{"compound": "C14H16O3S", "space_group": "P-1", "method": "r2SCAN+rVV10 shifted to the HSE06 gap", "long-wavelength refractive index": 1.73, "high-frequency dielectric constant": 3.00, "optical constant n at 589 nm": 1.77, "birefringence in the long-wavelength limit": 0.276, "double refraction for 589 nm light": 0.322, "Abbe number (ν_d)": 24}